Simulation summary

Within r2SCAN meta-GGA, a (110)-oriented Al2 Ni1 Ta1 surface (P4/mmm) (slab thickness = 10.0 Å) is found to have a density of states within about 0.2 eV of the Fermi level of 0.445 states/eV per atom.